[HSE06 on r2SCAN+rVV10 geometries] bilayer of GaSe-type GaInSe2 (Se-In-Ga-Se from the bottom) on ZrSe2 in AbC BaaB stacking, bottom-up stacking notation, uppercase anions, strained into a commensurate 1×1 cell (remark: not checked against measurements): valence band maximum relative to the vacuum above (at Γ) = -6.031 eV, share of the valence band maximum on layer 1 from the bottom = 97 %, share of the valence band maximum on layer 2 from the bottom = 3 %, conduction band minimum relative to the vacuum above (at M) = -4.715 eV, share of the conduction band minimum on layer 1 from the bottom = 99 %, share of the conduction band minimum on layer 2 from the bottom = 1 %
[LDA] 5-layer stack of MoSe2 in AbA BcB AbA BcB CaC stacking, bottom-up stacking notation, uppercase anions (remark: not checked against measurements): valence band maximum relative to the vacuum above = -5.263 eV, conduction band minimum relative to the vacuum above = -4.448 eV
[r2SCAN+rVV10] a bilayer of WSSe (S-W-Se from the bottom) on WSSe (Se-W-S from the bottom) in AbA BcB stacking, under a vertical pressure of 2 GPa, sites lettered from the bottom, anions in capitals (remark: not checked against measurements): valence band maximum relative to the vacuum above (at Γ) = -4.638 eV, share of the valence band maximum on layer 1 from the bottom = 46 %, share of the valence band maximum on layer 2 from the bottom = 54 %, conduction band minimum relative to the vacuum above (at K) = -3.585 eV, share of the conduction band minimum on layer 1 from the bottom = 100 %, share of the conduction band minimum on layer 2 from the bottom = 0.00 %
[r2SCAN+rVV10] an antiparallel bilayer of MgBr2 on SnSe2 in AbC AcB stacking, sites lettered from the bottom, anions in capitals, strained to a common lattice (remark: not checked against measurements): valence band maximum relative to the vacuum above (at 0.25 of the way from Γ to M) = -6.231 eV, share of the valence band maximum on layer 1 from the bottom = 100 %, share of the valence band maximum on layer 2 from the bottom = 0.00 %, conduction band minimum relative to the vacuum above (at M) = -5.115 eV, share of the conduction band minimum on layer 1 from the bottom = 99 %, share of the conduction band minimum on layer 2 from the bottom = 1 %
[HSE06 on r2SCAN+rVV10 geometries] two-layer stack of CdI2-type ZnCl2 atop HfS2 in antiparallel AbC BaC order, bottom-up stacking notation, uppercase anions, strained into a commensurate 1×1 cell (remark: not checked against measurements): valence band maximum relative to the vacuum above (at Γ) = -6.885 eV, share of the valence band maximum on layer 1 from the bottom = 100 %, share of the valence band maximum on layer 2 from the bottom = 0.00 %, conduction band minimum relative to the vacuum above (at M) = -4.946 eV, share of the conduction band minimum on layer 1 from the bottom = 100 %, share of the conduction band minimum on layer 2 from the bottom = 0.00 %
[rev-vdW-DF2 with spin-orbit coupling] 6-layer MoS2 with AbA BcB AbA BcB CaC AbA stacking, bottom-up stacking notation, uppercase anions (remark: not checked against measurements): valence band maximum relative to the vacuum above (at Γ) = -5.615 eV, share of the valence band maximum on layer 1 from the bottom = 0.00 %, share of the valence band maximum on layer 2 from the bottom = 3 %, share of the valence band maximum on layer 3 from the bottom = 9 %, share of the valence band maximum on layer 4 from the bottom = 28 %, share of the valence band maximum on layer 5 from the bottom = 43 %
[rev-vdW-DF2 with spin-orbit coupling] antiparallel bilayer of GaSe-type AlTe in AbbA CbbC stacking, bottom-up stacking notation, uppercase anions (remark: not checked against measurements): valence band maximum relative to the vacuum above (at 0.08 of the way from Γ to K) = -5.126 eV, share of the valence band maximum on layer 1 from the bottom = 50 %, share of the valence band maximum on layer 2 from the bottom = 50 %, conduction band minimum relative to the vacuum above (at 0.96 of the way from Γ to M) = -3.790 eV, share of the conduction band minimum on layer 1 from the bottom = 50 %, share of the conduction band minimum on layer 2 from the bottom = 50 %
[r2SCAN+rVV10] a bilayer of WSiGeN4 (N-Ge-N-W-N-Si-N from the bottom) on MoSi2N4 in AbBcBbA CaAbAaC stacking, sites lettered from the bottom, anions in capitals, strained to a common lattice (remark: not checked against measurements): valence band maximum relative to the vacuum above (at Γ) = -4.898 eV, share of the valence band maximum on layer 1 from the bottom = 92 %, share of the valence band maximum on layer 2 from the bottom = 8 %, conduction band minimum relative to the vacuum above (at K) = -3.217 eV, share of the conduction band minimum on layer 1 from the bottom = 100 %, share of the conduction band minimum on layer 2 from the bottom = 0.00 %
[optB86b-vdW] a bilayer of α-In2Se3-type Al2Se3 (fourfold side up) on α-In2Se3-type Al2Se3 (fourfold side down) in AbBcA BaCcB stacking, sites lettered from the bottom, anions in capitals (remark: not checked against measurements): valence band maximum relative to the vacuum above = -4.794 eV, conduction band minimum relative to the vacuum above = -3.204 eV
[LDA] 2L MoSSe (SMoSe–SeMoS, AbA BcB stacking), anion sites in capitals, lowest plane first, at a biaxial strain of -2% (remark: not checked against measurements): valence band maximum relative to the vacuum above = -6.178 eV, conduction band minimum relative to the vacuum above = -4.835 eV
[optB86b-vdW] a bilayer of GaSe-type Ga2SSe (Se-Ga-Ga-S from the bottom) on GaSe in AbbA CbbC stacking, sites lettered from the bottom, anions in capitals, strained to a common lattice (remark: not checked against measurements): valence band maximum relative to the vacuum above = -5.945 eV, conduction band minimum relative to the vacuum above = -4.395 eV
[r²SCAN] monolayer of In2SeTe2 adopting the α-In2Se3 structure, layer sequence Te–In–Te–In–Se from top to bottom, optimized from a polar initial structure, lower metal tetrahedrally and upper metal octahedrally coordinated (remark: not checked against measurements; rough, as the gap is nearly or fully closed): valence band maximum relative to the vacuum above = -5.612 eV, conduction band minimum relative to the vacuum above = -5.516 eV
[r2SCAN+rVV10] a bilayer of SnSSe (S-Sn-Se from the bottom) on PtSe2 in AbC BaC stacking, sites lettered from the bottom, anions in capitals, strained to a common lattice (remark: not checked against measurements): valence band maximum relative to the vacuum above (at 0.34 of the way from Γ to K) = -5.704 eV, share of the valence band maximum on layer 1 from the bottom = 89 %, share of the valence band maximum on layer 2 from the bottom = 11 %, conduction band minimum relative to the vacuum above (at M) = -5.030 eV, share of the conduction band minimum on layer 1 from the bottom = 5 %, share of the conduction band minimum on layer 2 from the bottom = 95 %
[PBEsol] a CuInP2S6-type monolayer of AgGaP2S6, relaxed from a polar start (remark: not checked against measurements; it has no polar well): valence band maximum relative to the vacuum above = -5.743 eV, conduction band minimum relative to the vacuum above = -4.354 eV
[PBEsol] α-In2Se3-type GaInSe3 monolayer ordered Se-Ga-Se-In-Se upward, optimized from a polar initial structure, lower metal tetrahedrally and upper metal octahedrally coordinated (remark: not checked against measurements): valence band maximum relative to the vacuum above = -6.151 eV, conduction band minimum relative to the vacuum above = -5.724 eV
[LDA] bilayer CdI2 stacked AbC AcB with one layer rotated in plane by 180°, bottom-up stacking notation, uppercase anions (remark: not checked against measurements): valence band maximum relative to the vacuum above = -6.279 eV, conduction band minimum relative to the vacuum above = -4.115 eV
[rev-vdW-DF2 with spin-orbit coupling] heterobilayer of parallel GaSe-type AlSe stacked on ZrS2 in the AbC BccB configuration, bottom-up stacking notation, uppercase anions, strained into a commensurate 1×1 cell (remark: not checked against measurements): valence band maximum relative to the vacuum above (at 0.25 of the way from Γ to K) = -6.028 eV, share of the valence band maximum on layer 1 from the bottom = 13 %, share of the valence band maximum on layer 2 from the bottom = 87 %, conduction band minimum relative to the vacuum above (at M) = -5.348 eV, share of the conduction band minimum on layer 1 from the bottom = 99 %, share of the conduction band minimum on layer 2 from the bottom = 1 %
[optB86b-vdW] AbC-AbC-stacked parallel MgCl2 bilayer, bottom-up stacking notation, uppercase anions (remark: not checked against measurements): valence band maximum relative to the vacuum above = -8.285 eV, conduction band minimum relative to the vacuum above = -2.446 eV
[r2SCAN+rVV10] bilayer of GaSe-type Ga2SSe (Se-Ga-Ga-S from the bottom) on SnS2 in AbC BccB stacking, bottom-up stacking notation, uppercase anions, strained into a commensurate 1×1 cell (remark: not checked against measurements): valence band maximum relative to the vacuum above (at 0.24 of the way from Γ to K) = -6.303 eV, share of the valence band maximum on layer 1 from the bottom = 7 %, share of the valence band maximum on layer 2 from the bottom = 93 %, conduction band minimum relative to the vacuum above (at M) = -5.362 eV, share of the conduction band minimum on layer 1 from the bottom = 98 %, share of the conduction band minimum on layer 2 from the bottom = 2 %
[rev-vdW-DF2 with spin-orbit coupling] an antiparallel bilayer of H-WTe2 on PtS2 in AbC BaB stacking, sites lettered from the bottom, anions in capitals, strained to a common lattice (remark: not checked against measurements): valence band maximum relative to the vacuum above (at K) = -4.648 eV, share of the valence band maximum on layer 1 from the bottom = 6 %, share of the valence band maximum on layer 2 from the bottom = 94 %, conduction band minimum relative to the vacuum above (at 0.70 of the way from Γ to K) = -4.481 eV, share of the conduction band minimum on layer 1 from the bottom = 95 %, share of the conduction band minimum on layer 2 from the bottom = 5 %
[r2SCAN+rVV10] heterobilayer of ZrSSe over HfSe2, stacked AbC AcB, with atomic planes Se, Zr, S from the bottom up in the upper layer, bottom-up stacking notation, uppercase anions, strained into a commensurate 1×1 cell (remark: not checked against measurements): valence band maximum relative to the vacuum above (at Γ) = -5.781 eV, share of the valence band maximum on layer 1 from the bottom = 99 %, share of the valence band maximum on layer 2 from the bottom = 1 %, conduction band minimum relative to the vacuum above (at M) = -5.125 eV, share of the conduction band minimum on layer 1 from the bottom = 0.00 %, share of the conduction band minimum on layer 2 from the bottom = 100 %
[rev-vdW-DF2] bilayer of WSiGeN4 (N-Si-N-W-N-Ge-N from the bottom) in AbBcBbA BcCaCcB stacking, bottom-up stacking notation, uppercase anions (remark: not checked against measurements): valence band maximum relative to the vacuum above = -5.714 eV, conduction band minimum relative to the vacuum above = -4.448 eV
[HSE06 on r2SCAN+rVV10 geometries] two-layer stack of CdI2-type ZnBr2 atop ZrSe2 in antiparallel AbC BaC order, bottom-up stacking notation, uppercase anions, strained into a commensurate 1×1 cell (remark: not checked against measurements): valence band maximum relative to the vacuum above (at Γ) = -6.072 eV, share of the valence band maximum on layer 1 from the bottom = 100 %, share of the valence band maximum on layer 2 from the bottom = 0.00 %, conduction band minimum relative to the vacuum above (at M) = -4.986 eV, share of the conduction band minimum on layer 1 from the bottom = 100 %, share of the conduction band minimum on layer 2 from the bottom = 0.00 %
[HSE06 on r2SCAN+rVV10 geometries] bilayer MgI2 stacked AbC AcB with one layer rotated in plane by 180°, bottom-up stacking notation, uppercase anions (remark: not checked against measurements): valence band maximum relative to the vacuum above (at Γ) = -7.030 eV, share of the valence band maximum on layer 1 from the bottom = 53 %, share of the valence band maximum on layer 2 from the bottom = 47 %, conduction band minimum relative to the vacuum above (at M) = -2.542 eV, share of the conduction band minimum on layer 1 from the bottom = 40 %, share of the conduction band minimum on layer 2 from the bottom = 60 %